Simulation summary

According to DFT-r2SCAN, Mg2V2O7 in P-1 has an energy of the self-trapped electron level below the conduction band edge of 1.76 eV, an E_ST (electron) of 0.82 eV and an E_CBM − E_level for an electron self-trapped on vanadium of 1.76 eV. At the DFT-r2SCAN level, Cl1 Lu1 Mo1 O4 in P-1 shows an energy of the self-trapped electron level below the conduction band edge of 2.05 eV, an E_ST (electron) of 0.74 eV and an E_CBM − E_level for an electron self-trapped on molybdenum of 2.05 eV.